Simulation summary

Task: estimate the HSE06 on r2SCAN+rVV10 geometries result for a free-standing (100) film of 8 cation layers cut from polar orthorhombic (Pca21) HfO2 (polar axis c, bare) (remark: this method missed its lab check; the k-mesh can miss a band edge).
Answer: ionisation potential from the bulk valence band maximum averaged over the two faces 8.79 eV

Task: estimate the one-shot HSE06 on r2SCAN+rVV10 orbitals and geometries result for a free-standing (0001) film of 4 cation layers cut from hexagonal (P-3m1) La2O3 (indexed on a 3.9 × 3.9 × 6.1 Å cell, in-plane lattice relaxed, with areas as cut, bare) (remark: this method missed its lab check; the k-mesh can miss a band edge).
Answer: ionisation potential from the bulk valence band maximum averaged over the two faces 6.51 eV

Q: What does one-shot HSE06 on r2SCAN+rVV10 orbitals and geometries give for a freestanding anatase (I41/amd) TiO2 (001) slab with 6 cation layers (2×2 cell, with 3 H2O taken up on each face per 57 Å² cell) (remark: not checked against measurements; sensitive to the arrangement of H; the k-mesh can miss a band edge)?
A: The mean ionization potential (IP) of the top and bottom surfaces is 7.79 eV.

Q: What does r2SCAN+rVV10 give for a free-standing (101) film of 6 cation layers cut from tetragonal (P42/nmc) HfO2 (indexed on a 3.6 × 3.6 × 5.2 Å cell, bare, doped with 2 Y for Hf and 1 O vacancy per 45 Å² cell, dopants in the second cation layer) (remark: not checked against measurements; the doped film is only metastable; the k-mesh can miss a band edge)?
A: The ionisation potential of the dopant-side surface is 6.01 eV, the ionization energy at the surface far from the dopants is 7.16 eV, the depth of the conduction band minimum below the vacuum level of the face near the dopants is 1.86 eV, the electron affinity E_ea of the film face away from the dopants is 3.00 eV and the calculated E_g (counting any surface states) is 4.15 eV.